Computed values

The reaction O-[C3H9Si]* + MoO2Cl2 → O-MoOCl2(O[C3H9Si])* at a full inhibitor layer of (diethylamino)trimethylsilane (bound by SiMe3(NEt2) + H* → SiC3H9* + C4H11N; 2.8 per nm²) on amorphous SiO2 surface with an OH density of 4.1 nm⁻² (1.45 nm² supercell, gas pressure 10 Pa) was studied in transition-state theory on ωB97M-V//r2SCAN+rVV10 (remark: not checked against measurements; one patch of a glass that a learned potential made; the product can fall back, so it assumes a further step that takes 1 s; the slab has a lower form; with estimated vibrations), where its log10(r_net / s⁻¹) per site at 250 °C, competing reactions neglected equals -12.9, its log10(r_net / s⁻¹) per site at 400 °C, competing reactions neglected equals -13.3 and its log10(r_net / s⁻¹) per site at 550 °C, competing reactions neglected equals -13.5.